TaLuSe4 [P2/c] was studied in rSCAN, where its average electron effective mass equals 1.22 m_0.

C6H4S4 [P21/c] (at a pressure of 6 GPa) was studied in r2SCAN+D3(BJ), where its average electron effective mass equals 0.93 m_0.

Within N12, Al7PSb6 [I-4m2] is found to have an average electron effective mass of 0.24 m_0.

monoclinic TaBiBa2O6 (biaxially strained by +1.5% in the (010) plane) was studied in DFT-PBEsol, where its average electron effective mass equals 0.48 m_0.

Sn2HfS5Se [Cm] was studied in vdW-DF-cx, where its average electron effective mass equals 0.94 m_0.

Mg2Ti2Ir2InAl [P-4m2] (+1% biaxial strain in the (001) plane, other dimensions held) was studied in DFT-r2SCAN (remark: doubtful), where its average electron effective mass equals 2.14 m_0.

Li5PS4Cl2 [Amm2] was studied in DFT-PBEsol, where its average electron effective mass equals 1.22 m_0.

Within BEEF-vdW, C13H17Br2N5O2Pt [P-1] (remark: doubtful) is found to have an average electron effective mass of 4.69 m_0.

Within rev-vdW-DF2, SnRb2ClBr5 [I4mm] is found to have an average electron effective mass of 0.31 m_0.

Within DFT-PBEsol, Mo2Ba3O9 [R-3m] is found to have an average electron effective mass of 0.96 m_0.

Within DFT-PBEsol, Zn3MgO4 [Pmc21] (shear strain of +3% between the [010] and [001] directions) is found to have an average electron effective mass of 0.21 m_0.

ZnLiNaS2 [P3m1] (biaxially strained by +1.5% in the (0001) plane) was studied in BLYP+D3, where its average electron effective mass equals 0.20 m_0.

NbScSrBaO6 [R3] was studied in DFT-r2SCAN (remark: doubtful), where its average electron effective mass equals 0.71 m_0.

Within DFT (LDA), CaGe2S3 [I4/mmm] (in the unit cell of CaSn2S3) is found to have an average electron effective mass of 0.18 m_0.

selenium trioxide (SeO3) [P-421c] (at a pressure of 2 GPa) was studied in r2SCAN+D3(BJ), where its average electron effective mass equals 0.59 m_0.

Within MS-PBEl, RaP2O6 [P-31m] is found to have an average electron effective mass of 0.50 m_0.

Within DFT-HSE06, Cs2Ca2AsSb [P4mm] (on the lattice of Cs2Sr2AsSb) is found to have an average electron effective mass of 0.22 m_0.

krypton (Kr) [Fm-3m] (biaxially strained by +3% in the (111) plane) was studied in DFT (LDA), where its average electron effective mass equals 0.52 m_0. Experiment gives unstrained Kr (solid, Fm-3m) an electron mass of 0.5 m_e (from Wannier series of methyl iodide impurity, impurity absorption spectra).

Within optB88-vdW, C7H3F2N [P21/m] is found to have an average electron effective mass of 2.63 m_0.

Sr2HFBr2 [P-4m2] was studied in MS2, where its average electron effective mass equals 0.50 m_0.

silicon (Si) [C2/m] (biaxially strained by +2.4% in the (010) plane) was studied in WC, where its average electron effective mass equals 0.27 m_0. In experiments on unstrained Si (phase not stated), the electron mass is 0.19 m_e (light electrons (smaller of two masses)).

Within rSCAN, GaAgMgSe3 [Cm] is found to have an average electron effective mass of 0.14 m_0.

Within rSCAN, K3BSb2 [C2/c] is found to have an average electron effective mass of 0.71 m_0.

Within DFT-r2SCAN, HgCdMg2Te4 [I-4] (biaxially strained by -1.5% in the (001) plane) is found to have an average electron effective mass of 0.15 m_0.